First-principles data

Within mBEEF, a film, in (010) orientation, of Mg$_2$CuNiGe$_2$ (about 12 Å thick ({001} on the underlying tetragonal axes), with In for the outermost Mg) is found to have a calculated E$_g$ of 0.0 eV.